Within r²SCAN, TiAl3 intermetallic (I4/mmm) (D0₂₂-type, [100] shear on (010), only the resolved shear stress nonzero) is found to have a modulus of rigidity at low strain of 140 GPa.
the magnesium fluoride MgF2 (P4_2/mnm) (rutile-type, [001] shear of (110) planes, otherwise stress-free) was studied in r²SCAN, where its modulus of rigidity at low strain equals 58 GPa.
Within r²SCAN, the cadmium selenide CdSe (P6_3mc) (wurtzite, (0001)[1-100] shear, all other stress components relaxed) is found to have a modulus of rigidity at low strain of 12.9 GPa.